First-principles data

Hf2 N2 S1 (space group P63/mmc) by PET-OMAD-S (machine-learned potential) → elastic stiffness constant C44 77.21 GPa, Poisson's ratio (Voigt–Reuss–Hill average) 0.310, polycrystalline longitudinal sound velocity 5.263 km/s, transverse elastic wave velocity in the polycrystal 2.760 km/s, Debye temperature ΘD from the average sound velocity 382.3 K
AuAg2Bi (space group P-6m2) by MACE-MPA-0 (machine-learned potential) → elastic stiffness constant C44 11.47 GPa, Poisson's ratio (Voigt–Reuss–Hill average) 0.430, polycrystalline longitudinal sound velocity 2.551 km/s, transverse elastic wave velocity in the polycrystal 0.896 km/s, Debye temperature ΘD from the average sound velocity 108.4 K
Ag1 Au1 Cu2 Sn2 (space group I4mm) by PET-MAD-S 1.6 (machine-learned potential) → elastic stiffness constant C44 22.94 GPa
Hg3S2Se (space group P3m1), on the lattice of Cd3S2Se by PET-OMat-S (machine-learned potential) → elastic stiffness constant C44 13.35 GPa, Poisson's ratio (Voigt–Reuss–Hill average) 0.366, polycrystalline longitudinal sound velocity 3.146 km/s, transverse elastic wave velocity in the polycrystal 1.448 km/s, Debye temperature ΘD from the average sound velocity 161.2 K
Co1 Cu1 Ni2 (space group R3m) by EAM (force field) → elastic stiffness constant C44 63.97 GPa, Poisson's ratio (Voigt–Reuss–Hill average) 0.300, polycrystalline longitudinal sound velocity 5.414 km/s, transverse elastic wave velocity in the polycrystal 2.892 km/s, Debye temperature ΘD from the average sound velocity 430.3 K
α-AlF3 (space group R-3c) by DFT-LDA (remark: doubtful: it relaxed to a cell whose proportions differ from the given one's by over 8%) → elastic stiffness constant C44 104.7 GPa
CoCu (space group P-6m2) by EAM (force field) → elastic stiffness constant C44 49.48 GPa
PbGeSi14 (space group P-42m) by PET-OMAD-S (machine-learned potential) → elastic stiffness constant C44 52.61 GPa